Simulation summary

Crystal; Functional; Remark; Formation energy taking CH4(g), NH3(g) and H2(g) as reference states [eV]
CH2NH2 adsorbed on Mo(111); optB88-vdW//rev-vdW-DF2; the same calculation in rev-vdW-DF2 missed its lab check; 0.05